We ran r2SCAN with spin–orbit coupling + Boltzmann transport with a constant mean free path on IrLiSn<sub>4</sub> in I4/mcm (r2SCAN structure) (remark: the same calculation in r2SCAN missed its lab check; the mean Hall coefficient's sign depends on the scattering that is assumed; so anisotropic that a polycrystal's value can lie far from the mean) and found that its 295 K ordinary Hall coeff. (low field, B along a, − for electrons, + for holes) is -9.85 ×10⁻¹⁰ m³/C, its ordinary Hall coefficient R<sub>0</sub> in the low-field limit (T = 295 K, H ∥ c, negative for electrons) is -7.74 ×10⁻¹⁰ m³/C and its directional mean of the ordinary Hall coefficient for ω<sub>cτ</sub> ≪ 1 at 295 K (R<sub>H</sub> < 0 for electrons) is -9.14 ×10⁻¹⁰ m³/C.
We ran r2SCAN molecular dynamics on a lattice As atom given an initial recoil energy in AsGa in F-43m (bonded to 4 Ga, 144-atom cell at 0 K, kicked along [-0.08 -1 -0.75], 33° from pointing at a bonded neighbour, on a line that passes 0.6 Å from the As atom 4.0 Å ahead, one trajectory after a recoil of 24.8 eV) and found that its PKA kinetic energy at t = 674.97 fs is 0.33 eV and its PKA kinetic energy at t = 1012.47 fs is 0.19 eV.
We ran r2SCAN on r2SCAN+rVV10 geometries on a surface W atom (bonded to 10 W, and to 2 C and Ru of the adsorbate; 0.1 Å above the adsorbate-free surface's top heavy atom) beside intact adsorbed (2,4-dimethylpentadienyl)(ethylcyclopentadienyl)ruthenium on clean (110) surface of tungsten (coverage 0.88 per nm²) (remark: partly dissociated, with a bond stretched by over 18%) and found that its Bader effective charge of tungsten in the ground state is 0.45 e and its Bader charge of W with the core hole (hole charge included) is -0.15 e.
When AlPd(210) in P2<sub>1</sub>3 (outer planes as cut: AlPd/Pd/Al/Al at depths of 0.0/0.2/0.3/0.4 Å) is calculated with rev-vdW-DF2 (remark: not checked against measurements), the specific surface energy is 1.70 J/m2.
When centrosymmetric orthorhombic (Pbcn) Hf<sub>0.5</sub>Zr<sub>0.5</sub>O<sub>2</sub> with Al dopants on 12.5% and Nb dopants on 12.5% of the metal sites (stress-free, one quasi-random Hf12Zr12Al4Nb4O64 cell) is calculated with r2SCAN+rVV10, the cell volume normalized per cation site is 34.98 Å3.
When tetragonal (P42/nmc) Hf0.5Zr0.5O2 with Al on 3.12% of the cation sites, Sc on 3.12% of the cation sites and compensating vacancies on 1.56% of the O sites (stress-free, one quasi-random Hf15Zr15AlScO63 cell) is calculated with LDA (remark: not checked against measurements; the tetragonal cell is distorted, and is tetragonal only on average), the direction-averaged optical permittivity is 5.29.
When the etch step *AlF2 + HF(g) → *AlF2-F + H (on 1 N) (HF splitting its H-F bond) on AlN(0001), with three F for every four top Al atoms (1.00 nm² cell) is calculated with r2SCAN+rVV10 (remark: one edge is a state of the slab's back; the polar slab has an unscreened field), the calculated E<sub>g</sub> of the thin slab before reaction, surface states included is 3.47 eV and the calculated electronic band gap of the thin slab in the transition structure, with surface states included is 3.43 eV.
We ran rev-vdW-DF2//r2SCAN+rVV10 on iPrOH adsorbed on bare rutile SnO2(110) (coverage 0.78 per nm², intact) (remark: depends on the slab's thickness) and found that its E<sub>ads</sub> (negative for stable adsorption) is -1.81 eV.
When the etch step *IrO2 + *O → IrO3(g) (the Ir is an adatom, and takes O from the terrace) on (111) surface of iridium carrying 3.9 O per nm² on the terrace (1.02 nm² cell) is calculated with rev-vdW-DF2//r2SCAN+rVV10 (remark: not checked against measurements; a higher saddle may lie on the way; its electronic state is in doubt), the activation energy E<sub>a</sub> is 1.03 eV and the reverse activation energy from the adsorbed products is 0.16 eV.
We ran r2SCAN+rVV10 with HSE06 band edges on a Ta<sub>Mo</sub> center in 2H-MoSe<sub>2</sub> (remark: a further charge may be stable; this method missed its lab check) and found that its most positive thermodynamically stable charge state is 0.00 e and its lowest stable charge state is -1 e.
We ran r²SCAN on Ti at the Σ9 (221)[1-10] symmetric tilt grain boundary in fcc Rh (one solute atom per 0.87 nm²) (remark: only its sign was checked against measurements; the host has moments that may be an artifact) and found that its solute-induced change in the work of separation per solute atom in the Rice-Wang model, lowest-energy site on either fracture surface (negative = embrittling) is -0.26 eV and its change in ideal work of separation per area, solute in its most stable free-surface site on either side is -0.05 J/m2.
We ran PBE0-D3(BJ)/SMD//B3LYP-D4 on the breaking of the Si–O bond by aqueous HF plus H<sub>3</sub>O⁺ in a Si(NH<sub>2</sub>)<sub>2</sub>(OH)-OSiH<sub>3</sub> cluster representing silicon oxynitride (3 further explicit waters, etchant at 1 mol/L, its parts already together, an alternative to the lowest path found, associative path) (remark: this method missed its lab check; rough, as a constrained structure stands in for a saddle) and found that its ΔG‡(25 °C, largest rise from reactants or any earlier minimum) is 46.0 kJ mol⁻¹.